{"compound": "cubic indium sesquioxide", "system": "N in an interstitial position, charge +2, spin 1/2, about C1 symmetry, nucleus: In with 5 O at 2.09 to 2.23 Å and 1 N at 2.29 Å, 2.29 Å from the atom with the most spin", "method": "HSE06", "remark": "the isotropic part lacks core polarization", "principal ¹¹⁵In hyperfine coupling constant of smallest magnitude [MHz]": 24.0, "¹¹⁵In A-tensor principal component (middle in magnitude) [MHz]": 24.8, "largest-magnitude principal value of the ¹¹⁵In hyperfine tensor [MHz]": 32.6}
{"compound": "indium gallium zinc oxide", "space_group": "P2/m", "system": "Mn replacing Ga, Ga and Zn ordered in rows, charge -1, spin 5/2, about Cs symmetry, nucleus: In with 6 O at 2.15 to 2.22 Å, 3.63 Å from the atom with the most spin, mean of 2 alike", "method": "HSE06", "remark": "the isotropic part lacks core polarization", "principal ¹¹⁵In hyperfine coupling constant of smallest magnitude [MHz]": 9.49, "¹¹⁵In A-tensor principal component (middle in magnitude) [MHz]": 9.74, "largest-magnitude principal value of the ¹¹⁵In hyperfine tensor [MHz]": 11.0}